With r²SCAN, we obtain for BaO3Ti [P4mm, tetragonal] (tetragonal perovskite structure, in tension along [100], other stresses relaxed) (remark: in r2SCAN the structure is unstable, or nearly so, even before it's strained) a bond distance r_Ti–O (bond with the largest elongation, ε_tensile = 12.5%) of 2.236 Å, a bond distance r_Ti–O (bond with the largest elongation, ε_tensile = 15%) of 2.285 Å, a bond distance r_Ti–O (bond with the largest elongation, ε_tensile = 17.5%) of 2.335 Å, a bond distance r_Ti–O (bond with the largest elongation, ε_tensile = 20%) of 2.384 Å, a bond distance r_Ti–O (bond with the largest elongation, ε_tensile = 22.5%) of 2.434 Å and a bond distance r_Ti–O (bond with the largest elongation, ε_tensile = 25%) of 2.483 Å.

Calculations on O3SrTi [Pm-3m, cubic] (cubic perovskite structure, in tension along [100], other stresses relaxed) with r²SCAN (remark: in r2SCAN the structure is unstable, or nearly so, even before it's strained) yield a bond distance r_Ti–O (bond with the largest elongation, ε_tensile = 27.5%) of 2.490 Å and a bond distance r_Ti–O (bond with the largest elongation, ε_tensile = 30%) of 2.539 Å.